Compound, Case, Method, Remark, Result
native copper oxide modeled as Cu2O(100) with 5.6 bridging OH nm⁻², "reaction HfCp(NMe2)3 → Hf(C5H5)(NMe2)2* + NMe2* (with further changes of bonds; HfCp(NMe2)3 = (cyclopentadienyl)tris(dimethylamido)hafnium), supercell area of 1.43 nm²", r2SCAN+rVV10, other bonds change too, "length of the Hf-O bond created by the reaction, measured in the product 1.91 Å; length of the N-Cu bond created by the reaction, measured in the product 1.90 Å"
"alpha-cristobalite SiO2 (101) surface, single silanol coverage 4.9 /nm²", "reaction O-Hf(NEtMe)3* + MeOH → O-Hf(NEtMe)2(OMe)* + HNEtMe (co-reactant's ligand exchange; following O-H* + Hf(NEtMe)4 → O-Hf(NEtMe)3* + HNEtMe; the grafted Hf is bonded to one O and one OH of the surface), surface supercell of 1.63 nm²", r2SCAN+rVV10, -, Hf-O internuclear distance across the new bond in the optimized product structure 1.95 Å; H-O internuclear distance across the new bond in the optimized product structure 0.98 Å
"hydroxylated monoclinic HfO2(-111), with 2.3 terminal OH and 2.3 bridging OH per nm²", "reaction OH* + CF3COOH → O2CCF3* + H2O (surface group's replacement), 1.31 nm² cell", r2SCAN+rVV10, -, Hf-O internuclear distance across the new bond in the optimized product structure 2.24 Å
amorphous MoO3 with 4.1 OH per nm² (a model of molybdenum's native oxide), "reaction O-H* + Hf(NMe2)4 → O-Hf(NMe2)3* + HNMe2 (Hf(NMe2)4 = tetrakis(dimethylamido)hafnium), 1.46 nm² cell", r2SCAN+rVV10, one patch of a glass that a learned potential made, "length of the Hf-O bond created by the reaction, measured in the product 2.07 Å"
"hydroxylated α-Al2O3(1-102), with 4.1 terminal OH and 4.1 bridging OH per nm²", "reaction O-H* + HfCl4 → O-HfCl3* + HCl (first ligand exchange), surface supercell of 1.22 nm²", r2SCAN+rVV10, -, Hf-O internuclear distance across the new bond in the optimized product structure 2.14 Å